First-principles data

Ir₅In₃ (Cmmm) was studied in r2SCAN, where its bulk modulus equals 228 GPa.